Simulation summary

Formula  Symmetry  System  Method  Remark  Result
zircon-type hafnium silicate  -  Si antisite on the Hf site, charge-state-specific ground-state geometry  HSE06  it may have changed its form; not checked against measurements  formation energy relative to the unstrained crystal at -1.5% hydrostatic volume strain, defect charge 0 -257 meV
wurtzite AlN  P63mc  vacancy of Al, in its lowest form at each charge  HSE06  not checked against measurements  change in charged-state formation energy at E$_{F}$ = VBM, q = -1, hydrostatic ΔV/V = -1.5% 70 meV; change in charged-state formation energy at E$_{F}$ = VBM, q = -1, hydrostatic ΔV/V = +1.5% -86 meV; strain-induced shift in formation energy under -2% in-plane biaxial strain on (001), q = -1, E$_{F}$ = E$_{VBM}$ 347 meV; strain-induced shift in formation energy under +2% in-plane biaxial strain on (001), q = -1, E$_{F}$ = E$_{VBM}$ -474 meV; change in defect formation energy at -1% strain under uniaxial stress along [100] for charge state -1, most favorable orientation, Fermi level at the VBM 58 meV; change in defect formation energy at +1% strain under uniaxial stress along [100] for charge state -1, most favorable orientation, Fermi level at the VBM -104 meV
4H-silicon carbide  P6$_{3}$mc  pair made of C-site B and C-site B, charge-state-specific ground-state geometry  HSE06  not checked against measurements  change in charged-state formation energy at E$_{F}$ = VBM, q = +1, hydrostatic ΔV/V = -1.5% 184 meV; change in charged-state formation energy at E$_{F}$ = VBM, q = +1, hydrostatic ΔV/V = +1.5% -185 meV; strain-induced shift in formation energy under -2% in-plane biaxial strain on (001), q = +1, E$_{F}$ = E$_{VBM}$ 164 meV; change in defect formation energy at +1% strain under uniaxial stress along [100] for charge state +1, most favorable orientation, Fermi level at the VBM -57 meV
WC-type tantalum nitride  -  Ta-site Ag  PBEsol  not checked against measurements  ΔE^f (hydrostatic, ΔV/V$_{0}$ = -1.5%) 72 meV; ΔE^f (hydrostatic, ΔV/V$_{0}$ = +1.5%) -78 meV; change in defect formation energy at -2% biaxial strain in the (001) plane 315 meV; change in defect formation energy at +2% biaxial strain in the (001) plane -367 meV; formation energy relative to the unstrained crystal at -1% strain under [100] uniaxial stress 66 meV; formation energy relative to the unstrained crystal at +1% strain under [100] uniaxial stress -54 meV
sinoite (disilicon dinitride oxide)  -  Si-site Ni, charge-state-specific ground-state geometry  HSE06  the supercell may bias an open shell's anisotropy; not checked against measurements  change in charged-state formation energy at E$_{F}$ = VBM, q = -1, hydrostatic ΔV/V = -1.5% 119 meV; change in charged-state formation energy at E$_{F}$ = VBM, q = -1, hydrostatic ΔV/V = +1.5% -123 meV; strain-induced shift in formation energy under -2% in-plane biaxial strain on (001), q = -1, E$_{F}$ = E$_{VBM}$ 279 meV; strain-induced shift in formation energy under +2% in-plane biaxial strain on (001), q = -1, E$_{F}$ = E$_{VBM}$ -333 meV; strain-induced shift in formation energy for charge state q = -1 with E$_{F}$ at the valence band maximum, uniaxial stress along [100], ε = -1% 81 meV; strain-induced shift in formation energy for charge state q = -1 with E$_{F}$ at the valence band maximum, uniaxial stress along [100], ε = +1% -90 meV
hexagonal lanthanum oxide  P$\bar{3}$m1  La-site Ge, charge-state-specific ground-state geometry  HSE06  not checked against measurements  change in charged-state formation energy at E$_{F}$ = VBM, q = -1, hydrostatic ΔV/V = -1.5% 50 meV; change in charged-state formation energy at E$_{F}$ = VBM, q = -1, hydrostatic ΔV/V = +1.5% -69 meV; strain-induced shift in formation energy under -2% in-plane biaxial strain on (001), q = -1, E$_{F}$ = E$_{VBM}$ -71 meV; strain-induced shift in formation energy under +2% in-plane biaxial strain on (001), q = -1, E$_{F}$ = E$_{VBM}$ -180 meV; change in defect formation energy at -1% strain under uniaxial stress along [100] for charge state -1, most favorable orientation, Fermi level at the VBM -42 meV; change in defect formation energy at +1% strain under uniaxial stress along [100] for charge state -1, most favorable orientation, Fermi level at the VBM -37 meV
Si (silicon)  -  pair made of a substitutional As dopant and a substitutional C dopant, charge-state-specific ground-state geometry  HSE06  the pair may not be bound  change in charged-state formation energy at E$_{F}$ = VBM, q = +1, hydrostatic ΔV/V = -1.5% -200 meV; change in charged-state formation energy at E$_{F}$ = VBM, q = +1, hydrostatic ΔV/V = +1.5% 192 meV; formation energy shift for q = +1 at E$_{F}$ = E$_{V}$ under -2% in-plane biaxial strain on (001), energetically preferred orientation -249 meV; formation energy shift for q = +1 at E$_{F}$ = E$_{V}$ under +2% in-plane biaxial strain on (001), energetically preferred orientation 482 meV; change in defect formation energy at -1% strain under uniaxial stress along [110] for charge state +1, most favorable orientation, Fermi level at the VBM -9 meV; change in defect formation energy at +1% strain under uniaxial stress along [110] for charge state +1, most favorable orientation, Fermi level at the VBM 110 meV
monoclinic hafnium oxide  -  pair made of Hf-site W and a vacancy on the O sublattice, charge-state-specific ground-state geometry  HSE06  the supercell may bias an open shell's anisotropy; not checked against measurements  change in charged-state formation energy at E$_{F}$ = VBM, q = -1, hydrostatic ΔV/V = -1.5% 5 meV; change in charged-state formation energy at E$_{F}$ = VBM, q = -1, hydrostatic ΔV/V = +1.5% 12 meV; strain-induced shift in formation energy under -2% in-plane biaxial strain on (001), q = -1, E$_{F}$ = E$_{VBM}$ -16 meV; strain-induced shift in formation energy under +2% in-plane biaxial strain on (001), q = -1, E$_{F}$ = E$_{VBM}$ -13 meV; strain-induced shift in formation energy for charge state q = -1 with E$_{F}$ at the valence band maximum, uniaxial stress along [100], ε = -1% 55 meV; strain-induced shift in formation energy for charge state q = -1 with E$_{F}$ at the valence band maximum, uniaxial stress along [100], ε = +1% -54 meV
GaAs (gallium arsenide)  -  Li in an interstitial position, charge-state-specific ground-state geometry  HSE06  -  change in charged-state formation energy at E$_{F}$ = VBM, q = +1, hydrostatic ΔV/V = -1.5% 62 meV; change in charged-state formation energy at E$_{F}$ = VBM, q = +1, hydrostatic ΔV/V = +1.5% -59 meV; strain-induced shift in formation energy under -2% in-plane biaxial strain on (001), q = +1, E$_{F}$ = E$_{VBM}$ 181 meV; strain-induced shift in formation energy under +2% in-plane biaxial strain on (001), q = +1, E$_{F}$ = E$_{VBM}$ 51 meV; strain-induced shift in formation energy for charge state q = +1 with E$_{F}$ at the valence band maximum, uniaxial stress along [110], ε = -1% 83 meV; strain-induced shift in formation energy for charge state q = +1 with E$_{F}$ at the valence band maximum, uniaxial stress along [110], ε = +1% 12 meV
α-Al2O3  R-3c  Zn on Al's site, in its lowest form at each charge  HSE06  not checked against measurements  change in charged-state formation energy at E$_{F}$ = VBM, q = -1, hydrostatic ΔV/V = -1.5% 140 meV; change in charged-state formation energy at E$_{F}$ = VBM, q = -1, hydrostatic ΔV/V = +1.5% -139 meV; strain-induced shift in formation energy under -2% in-plane biaxial strain on (001), q = -1, E$_{F}$ = E$_{VBM}$ 265 meV; strain-induced shift in formation energy under +2% in-plane biaxial strain on (001), q = -1, E$_{F}$ = E$_{VBM}$ -483 meV; change in defect formation energy at -1% strain under uniaxial stress along [100] for charge state -1, most favorable orientation, Fermi level at the VBM 44 meV; change in defect formation energy at +1% strain under uniaxial stress along [100] for charge state -1, most favorable orientation, Fermi level at the VBM -87 meV
rutile tin dioxide  -  Sn-site Al, charge-state-specific ground-state geometry  HSE06  the supercell may bias an open shell's anisotropy; not checked against measurements  formation energy relative to the unstrained crystal at -1.5% hydrostatic volume strain, defect charge 0 -137 meV; formation energy relative to the unstrained crystal at +1.5% hydrostatic volume strain, defect charge 0 124 meV; change in defect formation energy at -2% biaxial strain in the (001) plane for charge state 0 -183 meV; change in defect formation energy at +2% biaxial strain in the (001) plane for charge state 0 118 meV; change in defect formation energy at -1% strain under uniaxial stress along [100] for charge state 0, most favorable orientation -16 meV; change in defect formation energy at +1% strain under uniaxial stress along [100] for charge state 0, most favorable orientation 15 meV
Ge (germanium)  -  substitutional N dopant, charge-state-specific ground-state geometry  HSE06  -  change in charged-state formation energy at E$_{F}$ = VBM, q = -1, hydrostatic ΔV/V = -1.5% -142 meV; change in charged-state formation energy at E$_{F}$ = VBM, q = -1, hydrostatic ΔV/V = +1.5% 130 meV; formation energy shift for q = -1 at E$_{F}$ = E$_{V}$ under -2% in-plane biaxial strain on (001), energetically preferred orientation -395 meV; formation energy shift for q = -1 at E$_{F}$ = E$_{V}$ under +2% in-plane biaxial strain on (001), energetically preferred orientation 10 meV; change in defect formation energy at -1% strain under uniaxial stress along [110] for charge state -1, most favorable orientation, Fermi level at the VBM -196 meV; change in defect formation energy at +1% strain under uniaxial stress along [110] for charge state -1, most favorable orientation, Fermi level at the VBM -60 meV
InGaZnO$_{4}$ (IGZO)  P2/m  Ga-site Au, cation-ordered structure, lowest-energy configuration for each charge state  HSE06  the supercell may bias an open shell's anisotropy; not checked against measurements  change in charged-state formation energy at E$_{F}$ = VBM, q = +1, hydrostatic ΔV/V = -1.5% 154 meV; change in charged-state formation energy at E$_{F}$ = VBM, q = +1, hydrostatic ΔV/V = +1.5% -154 meV; strain-induced shift in formation energy under -2% in-plane biaxial strain on (001), q = +1, E$_{F}$ = E$_{VBM}$ 126 meV; strain-induced shift in formation energy under +2% in-plane biaxial strain on (001), q = +1, E$_{F}$ = E$_{VBM}$ -107 meV; strain-induced shift in formation energy for charge state q = +1 with E$_{F}$ at the valence band maximum, uniaxial stress along [100], ε = -1% -28 meV; strain-induced shift in formation energy for charge state q = +1 with E$_{F}$ at the valence band maximum, uniaxial stress along [100], ε = +1% 26 meV
β-gallium oxide  C2/m  vacancy on the O sublattice, charge-state-specific ground-state geometry  HSE06  not checked against measurements  formation energy relative to the unstrained crystal at -1.5% hydrostatic volume strain, defect charge 0 -47 meV; formation energy relative to the unstrained crystal at +1.5% hydrostatic volume strain, defect charge 0 36 meV; change in defect formation energy at -2% biaxial strain in the (001) plane for charge state 0 -184 meV; change in defect formation energy at +2% biaxial strain in the (001) plane for charge state 0 138 meV; formation energy relative to the unstrained crystal at -1% strain under [100] uniaxial stress, defect charge 0 41 meV; formation energy relative to the unstrained crystal at +1% strain under [100] uniaxial stress, defect charge 0 -48 meV
zinc blende SiGe  F$\bar{4}$3m  Ni in an interstitial position, ordered alloy, lowest-energy configuration for each charge state  HSE06  not checked against measurements  formation energy relative to the unstrained crystal at -1.5% hydrostatic volume strain, defect charge 0 44 meV; formation energy relative to the unstrained crystal at +1.5% hydrostatic volume strain, defect charge 0 -42 meV; ΔE$_{f}$ at -2% biaxial strain in the (001) plane, lowest-energy defect orientation, q = 0 76 meV; ΔE$_{f}$ at +2% biaxial strain in the (001) plane, lowest-energy defect orientation, q = 0 -72 meV; change in defect formation energy at -1% strain under uniaxial stress along [110] for charge state 0, most favorable orientation 11 meV; change in defect formation energy at +1% strain under uniaxial stress along [110] for charge state 0, most favorable orientation -26 meV
β-silicon nitride  P6$_{3}$/m  pair made of Si-site B and Si-site C, charge-state-specific ground-state geometry  HSE06  the pair may not be bound; not checked against measurements  change in charged-state formation energy at E$_{F}$ = VBM, q = -1, hydrostatic ΔV/V = -1.5% -449 meV; change in charged-state formation energy at E$_{F}$ = VBM, q = -1, hydrostatic ΔV/V = +1.5% 430 meV; strain-induced shift in formation energy under -2% in-plane biaxial strain on (001), q = -1, E$_{F}$ = E$_{VBM}$ -981 meV; strain-induced shift in formation energy under +2% in-plane biaxial strain on (001), q = -1, E$_{F}$ = E$_{VBM}$ 876 meV; change in defect formation energy at -1% strain under uniaxial stress along [100] for charge state -1, most favorable orientation, Fermi level at the VBM -152 meV; change in defect formation energy at +1% strain under uniaxial stress along [100] for charge state -1, most favorable orientation, Fermi level at the VBM 123 meV